DFT results

Crystal & Space group & Case & Functional & Calculated smallest direct gap [eV] \\
\hline
lead tin selenide (Pb$_{3}$SnSe$_{4}$) & I4/mmm & (100) face, 9.1 Å thick film & HISS & 0.971 \\